First-principles data

Task: estimate the r2SCAN result for triclinic MnNbVO6 in P1, No. 1.
Answer: net magnetic moment μ 0.56 Bohr magnetons per atom